Calculations on Cs<sub>2</sub>PbO<sub>2</sub> (cesium lead oxide) (#2) with r2SCAN+rVV10 yield a ⟨V<sub>Bader</sub>⟩(Cs) of 35.5 Å3, a ⟨V<sub>Bader</sub>⟩(Pb) of 32.9 Å3 and a ⟨V<sub>Bader</sub>⟩(O) of 17.1 Å3. Calculations on Sc<sub>2</sub>TiP<sub>3</sub> (scandium titanium phosphide) (#12) with DFT (r2SCAN) yield a (ρλ)_max (worst transport axis) of 20.6 ×10⁻¹⁶ Ω m².